Computed values

Compound	Space group	expt.	Theory	Remark	Result
TaWMo₂	Immm	-	PET-OMAD-S (machine-learned potential)	-	shear modulus (Hill average) 90.37 GPa; Young's modulus (Hill average) 241.8 GPa; Poisson's ratio (Hill average) 0.338; longitudinal speed of sound in a polycrystal 5.046 km/s; transverse speed of sound in a polycrystal 2.497 km/s; elastic Debye temperature 331.5 K
ordered LaTe₀.₇₅S₀.₂₅	R3̄m	-	PET-OMat-S (machine-learned potential)	-	shear modulus (Hill average) 26.06 GPa; Young's modulus (Hill average) 67.96 GPa; elastic constant C11 89.44 GPa; elastic constant C12 32.86 GPa; elastic constant C13 49.19 GPa; elastic constant C33 79.69 GPa
LaZn₃Si	Fmm2	-	MACE-MPA-0 (machine-learned potential)	-	shear modulus (Hill average) 45.64 GPa; Young's modulus (Hill average) 113.9 GPa; elastic constant C11 131.3 GPa; elastic constant C12 32.09 GPa; elastic constant C13 58.71 GPa; elastic constant C33 115.2 GPa
CGe₃	Pmmn	-	MACE-MPA-0 (machine-learned potential)	doubtful: it relaxed to a cell whose proportions differ from the given one's by over 8%	shear modulus (Hill average) 36.15 GPa; Young's modulus (Hill average) 98.64 GPa; highest zone-centre vibration of the computed cell 513.1 cm⁻¹; Poisson's ratio (Hill average) 0.364; Vickers hardness (empirical estimate) 5.458 GPa; longitudinal speed of sound in a polycrystal 5.477 km/s
Ti₂Ru₃Sb₂	R3m	-	SevenNet-0 (machine-learned potential)	-	shear modulus (Hill average) 27.86 GPa; Young's modulus (Hill average) 79.07 GPa; elastic constant C11 218.3 GPa; elastic constant C12 153.1 GPa; elastic constant C13 136.3 GPa; elastic constant C33 186.4 GPa
Na₃SmBr₆	R3̄	-	SevenNet-0 (machine-learned potential)	-	shear modulus (Hill average) 6.77 GPa; Young's modulus (Hill average) 17.77 GPa; elastic constant C11 22.09 GPa; elastic constant C12 10.13 GPa; elastic constant C13 13.10 GPa; elastic constant C33 28.25 GPa
ordered Ba₀.₂₅Sr₀.₇₅MgAg	Amm2	-	PET-OMat-S (machine-learned potential)	-	shear modulus (Hill average) 11.69 GPa; Young's modulus (Hill average) 30.64 GPa; highest zone-centre vibration of the computed cell 245.2 cm⁻¹; energy of mixing from BaMgAg and SrMgAg in the I4/mmm structure 0.728 meV/atom; Poisson's ratio (Hill average) 0.310; longitudinal speed of sound in a polycrystal 3.131 km/s
SnSi₄CGe₄	P1	-	PET-MAD-S 1.6 (machine-learned potential)	-	shear modulus (Hill average) 59.30 GPa; Young's modulus (Hill average) 145.4 GPa; highest zone-centre vibration of the computed cell 683.2 cm⁻¹; energy of mixing from Si5CGe4 and Sn5CGe4 in the I-4 structure 10.54 meV/atom; Poisson's ratio (Hill average) 0.226; Vickers hardness (empirical estimate) 8.954 GPa
rutile MgF₂	P4₂/mnm	shear modulus = 54.5 GPa (polycrystal), Young's modulus = 138 GPa (298 K), C11 = 138 GPa (single crystal), C12 = 88 GPa (single crystal), C13 = 61.5 GPa (tetragonal, single crystal, 298 K), C33 = 201 GPa (single crystal)	GAM	-	shear modulus (Hill average) 50.72 GPa; Young's modulus (Hill average) 128.9 GPa; elastic constant C11 130.9 GPa; elastic constant C12 82.09 GPa; elastic constant C13 57.86 GPa; elastic constant C33 190.2 GPa
KRhSe₂	C2/m	-	SOGGA	-	shear modulus (Hill average) 30.94 GPa; Young's modulus (Hill average) 79.22 GPa; Poisson's ratio (Hill average) 0.280; longitudinal speed of sound in a polycrystal 4.268 km/s; transverse speed of sound in a polycrystal 2.358 km/s; elastic Debye temperature 277.6 K
BaPd2Al5	Immm	-	MACE-MPA-0 (machine-learned potential)	-	shear modulus (Hill average) 39.57 GPa; Young's modulus (Hill average) 101.2 GPa; Poisson's ratio (Hill average) 0.278; longitudinal speed of sound in a polycrystal 5.058 km/s; transverse speed of sound in a polycrystal 2.805 km/s; elastic Debye temperature 342.6 K
Co₆Ni₇Cu	P3m1	-	EAM (force field)	-	shear modulus (Hill average) 70.05 GPa; Young's modulus (Hill average) 184.3 GPa; elastic constant C11 282.1 GPa; elastic constant C12 143.3 GPa; elastic constant C13 91.45 GPa; elastic constant C33 287.4 GPa
Hf3CP	Cmcm	-	PET-OMAD-S (machine-learned potential)	-	shear modulus (Hill average) 108.5 GPa; Young's modulus (Hill average) 268.6 GPa; highest zone-centre vibration of the computed cell 649.0 cm⁻¹; Poisson's ratio (Hill average) 0.237; longitudinal speed of sound in a polycrystal 5.053 km/s; transverse speed of sound in a polycrystal 2.966 km/s
CuC₄NH₃I	P1̄	-	MACE-MPA-0+D3(BJ) (machine-learned potential)	-	shear modulus (Hill average) 6.41 GPa; Young's modulus (Hill average) 17.31 GPa; Poisson's ratio (Hill average) 0.351
ordered K₀.₅Na₀.₅Ta₀.₅Nb₀.₅O₃	Pmmm	-	SevenNet-0 (machine-learned potential)	-	shear modulus (Hill average) 100.3 GPa; Young's modulus (Hill average) 253.9 GPa; highest zone-centre vibration of the computed cell 861.5 cm⁻¹; Poisson's ratio (Hill average) 0.266; longitudinal speed of sound in a polycrystal 7.545 km/s; transverse speed of sound in a polycrystal 4.262 km/s
Mg₂MnI₆	P3̄1m	-	r²SCAN+rVV10	-	shear modulus (Hill average) 10.70 GPa; Young's modulus (Hill average) 26.94 GPa; elastic constant C11 51.24 GPa; elastic constant C12 15.32 GPa; elastic constant C13 6.80 GPa; elastic constant C33 22.81 GPa
Lu₄Pd₃PtSi₄	C2	-	PET-MAD-S 1.6 (machine-learned potential)	-	shear modulus (Hill average) 35.40 GPa; Young's modulus (Hill average) 96.17 GPa; highest zone-centre vibration of the computed cell 362.0 cm⁻¹; energy of mixing from LuPtSi and LuPdSi in the I41md structure 0.311 meV/atom; Poisson's ratio (Hill average) 0.358; longitudinal speed of sound in a polycrystal 4.069 km/s
LaCu₂P₂	P4/nmm	-	PET-MAD-S 1.6 (machine-learned potential)	-	shear modulus (Hill average) 38.16 GPa; Young's modulus (Hill average) 101.0 GPa; elastic constant C11 125.9 GPa; elastic constant C12 74.34 GPa; elastic constant C13 78.92 GPa; elastic constant C33 149.0 GPa
FrK₂Ag₂AuBi₂	C2/m	-	r2SCAN	-	shear modulus (Hill average) 10.50 GPa; Young's modulus (Hill average) 26.65 GPa; energy of mixing from FrK2Au3Bi2 and FrK2Ag3Bi2 in the R-3m structure -6.335 meV/atom; Poisson's ratio (Hill average) 0.269; longitudinal speed of sound in a polycrystal 2.200 km/s; transverse speed of sound in a polycrystal 1.236 km/s
Rb₂PdSe₂	Immm	-	r2SCAN	-	shear modulus (Hill average) 14.33 GPa; Young's modulus (Hill average) 37.10 GPa; Poisson's ratio (Hill average) 0.295; longitudinal speed of sound in a polycrystal 3.175 km/s; transverse speed of sound in a polycrystal 1.713 km/s; elastic Debye temperature 184.0 K
ordered YSc₃Sb₃.₅As₀.₅	Imm2	-	SevenNet-l3i5 (machine-learned potential)	-	shear modulus (Hill average) 25.62 GPa; Young's modulus (Hill average) 67.54 GPa; highest zone-centre vibration of the computed cell 207.7 cm⁻¹; energy of mixing from YSc3Sb4 and YSc3As4 in the Cmmm structure 10.49 meV/atom; Poisson's ratio (Hill average) 0.318; longitudinal speed of sound in a polycrystal 4.192 km/s
ZrSOI₂	P1̄	-	SevenNet-l3i5+D3(BJ) (machine-learned potential)	-	shear modulus (Hill average) 6.70 GPa; Young's modulus (Hill average) 17.94 GPa; highest zone-centre vibration of the computed cell 655.0 cm⁻¹; energy of mixing from ZrS2I2 and ZrO2I2 in the P-1 structure -70.63 meV/atom; Poisson's ratio (Hill average) 0.340
CuSnSb	P3m1	-	rVV10	doubtful	shear modulus (Hill average) 12.70 GPa; Young's modulus (Hill average) 32.76 GPa; Poisson's ratio (Hill average) 0.289; longitudinal speed of sound in a polycrystal 2.513 km/s; transverse speed of sound in a polycrystal 1.368 km/s; elastic Debye temperature 155.8 K
La2CSe	R-3m	-	r2SCAN	-	shear modulus (Hill average) 46.09 GPa; Young's modulus (Hill average) 116.6 GPa; elastic constant C11 137.2 GPa; elastic constant C12 55.44 GPa; elastic constant C13 52.99 GPa; elastic constant C33 147.1 GPa